First-principles data

Q: What does GGA-PBE give for hexagonal Si$_2$Ta ((11-20) plane strained biaxially by -2.25%)?
A: The N(E) within ~0.2 eV of E$_F$ is 0.308 states/eV per atom.

Task: estimate the revTPSS result for NbPb$_4$Sc (I422, tetragonal).
Answer: N(E) within ~0.2 eV of E$_F$ 0.680 states/eV per atom

Q: What does r²SCAN give for IrLaSi$_3$ (I4mm, tetragonal) ((001) plane strained biaxially by -3%)?
A: The N(E) within ~0.2 eV of E$_F$ is 0.280 states/eV per atom, the energy relative to the unstrained structure is 25.13 meV atom⁻¹ and the average in-plane stress (σ$_{xx}$ + σ$_{yy}$)/2 (tensile > 0) is -7.761 GPa.

Q: What does GGA-PBEsol give for PtTe (P6$_3$/mmc, hexagonal)?
A: The N(E) within ~0.2 eV of E$_F$ is 0.561 states/eV per atom, the mean Fermi speed is 6.514 10⁵ m/s and the structural energy difference relative to the R-3m form is 132.0 meV atom⁻¹.

Q: What does GGA-PBEsol give for Co2Ag (I4/mmm) (-3.6% biaxial strain in the (001) plane)?
A: The N(E) within ~0.2 eV of E$_F$ is 0.863 states/eV per atom, the mean Fermi speed is 3.626 10⁵ m/s, the spin polarization near the Fermi level is -61.35 %, the largest single-site spin moment (m$_{max}$) is 1.568 Bohr magnetons, the energy relative to the unstrained structure is 18.02 meV atom⁻¹ and the average in-plane stress (σ$_{xx}$ + σ$_{yy}$)/2 (tensile > 0) is -7.130 GPa.

Q: What does GGA-PBEsol give for antiperovskite CInTi$_3$?
A: The N(E) within ~0.2 eV of E$_F$ is 0.672 states/eV per atom, the shear modulus (VRH average) is 99.90 GPa, the VRH-averaged elastic modulus E is 247.8 GPa, the C$_{11}$ is 319.9 GPa, the C$_{12}$ is 78.51 GPa and the C$_{44}$ is 88.03 GPa.

Q: What does BLYP give for Fe4CoPt5 (P4/mmm)?
A: The N(E) within ~0.2 eV of E$_F$ is 0.741 states/eV per atom, the spin polarization near the Fermi level is -43.66 % and the largest single-site spin moment (m$_{max}$) is 2.802 Bohr magnetons.

Q: What does GGA-PBE give for CsCl-type MgRh (remark: doubtful)?
A: The N(E) within ~0.2 eV of E$_F$ is 0.598 states/eV per atom.